* Zn2AuY4Mg in R-3m, neutral Y on the Mg site (Y_{Mg}), 32-atom cell: r²SCAN+SOC N(E) within ~0.4 eV of EF 0.744 states/eV per atom
* ordered Mg0.5Hg4.5BeS3Te3 in Cm: DFT-r2SCAN mixing enthalpy with respect to R3m BeHg3S2Te2 and R3m MgHg3S2Te2 -5.817 meV atom⁻¹
* ordered Mg0.375Cd0.375Zn0.25S in P-4, neutral Zn vacancy (V_{Zn}) (site 2 of 2), 32-atom cell: DFT-PBEsol (remark: doubtful: the moment doesn't fit the electron count, so bands are partly filled on this k-mesh) total spin magnetic moment of the cell 1.223 μ_B, highest spin moment of any atom 0.230 μ_B
* Rh3Ir7 in P-1, substitutional Fe impurity at the Rh site (Fe_{Rh}) (next to 12 Ir), 1 in 9: DFT-r2SCAN unit-cell edge length a 3.826 Å, length of lattice vector b 5.412 Å, unit cell dimension c 7.161 Å, mean dopant-site bond length (CN = 12) 2.691 Å, volumetric strain based on volume per atom -0.257 %
* Sr3SSe2 in P-3m1, (11-20) face, 10.8 Å film: HISS (remark: doubtful: it includes the strain energy of another functional's geometry) surface energy σ 0.84 J m⁻²
* ZnAuY2 in P4/mmm, substitutional Pd impurity at the Au site (Pd_{Au}), 1 in 8: rev-vdW-DF2 N(E) within ~0.4 eV of EF 0.727 states/eV per atom
* K2TiBr4I2 in C2/m: DFT-r2SCAN unit-cell edge length a 13.26 Å, length of lattice vector b 7.465 Å, unit cell dimension c 7.649 Å
* Zn5Ag4Pd in P4/mmm, (101) face, 9.1 Å film: DFT-r2SCAN N(E) within ~0.2 eV of EF 0.319 states/eV per atom
* BiSnSe in P3m1, substitutional Pb impurity at the Bi site (Pb_{Bi}) (next to 3 Bi and 3 Se), 1 in 8: DFT (LDA) (remark: doubtful: it includes the strain energy of another functional's geometry) substitution energy 0.11 eV
* RuCu4Al10 in I4/mmm, Sn substituting for Al (site 1 of 3), 1 in 20: HISS N(E) within ~0.4 eV of EF 0.272 states/eV per atom
* RuZr5 in C2/m, (100) face, 10.2 Å film: r²SCAN+SOC (remark: doubtful: it includes the strain energy of another functional's geometry) surface energy σ 1.64 J m⁻²
* CuSc3O in Cmcm, neutral O vacancy (V_{O}), 30-atom cell: DFT-PBEsol N(E) within ~0.4 eV of EF 0.887 states/eV per atom
* SrMgAg2Ga2 in P-3m1: DFT-PBEsol lowest ω_opt(Γ) (< 0 if imaginary) 65.76 1/cm
* Ga4Ag3PdBa2 in P-4m2: DFT-HSE06 N(E) within ~0.4 eV of EF 0.479 states/eV per atom
* NbVS5 in P21/m, sheet, 1 layer: rVV10 N(E) within ~0.2 eV of EF 0.416 states/eV per atom
* Ni3Pd2Co3 in Pmmm: EAM (force field) V/N 12.1 Å³/atom
* Pd2Ta in Immm, substitutional Au impurity at the Pd site (Au_{Pd}), 1 in 18: DFT-HSE06 (remark: doubtful: the cells may differ in a second way, such as a distortion that only some of them made, so their differences needn't come from the stated change) N(E) within ~0.4 eV of EF 0.455 states/eV per atom
* Ag2CuSnSe4 in I-42m: DFT-r2SCAN unit-cell edge length a 5.705 Å, unit cell dimension c 12.48 Å
* ZnCa in Cmcm, neutral interstitial Ca (Ca_{i}), 24-atom cell: DFT-r2SCAN largest atomic shift in the host crystal 3.236 Å
* PbSn3Cu2 in Pn-3m: r²SCAN+SOC (remark: doubtful) N(E) within ~0.4 eV of EF 0.508 states/eV per atom, mixing enthalpy with respect to Fm-3m CuSn2 and Fm-3m CuPb2 18.95 meV atom⁻¹
* Sn3Cu4Au in Pmm2, substitutional Zn impurity at the Au site (Zn_{Au}), 1 in 4: DFT-HSE06 substitution energy -0.07 eV
* SnFe2Ba3O9 in P4/mmm, substitutional Cr impurity at the Fe site (Cr_{Fe}), 1 in 4: DFT-HSE06 N(E) within ~0.4 eV of EF 0.102 states/eV per atom, spin polarisation near the Fermi level 59.12 %, total spin magnetic moment of the cell 14 μ_B, highest spin moment of any atom 4.066 μ_B
* VNa2KSe4 in I-42m, (100) face, 3.7 Å film: DFT-HSE06 calculated min. direct gap 2.297 eV
* ordered Bi3Te1.5S2.5 in Cm: DFT (LDA) N(E) within ~0.4 eV of EF 0.273 states/eV per atom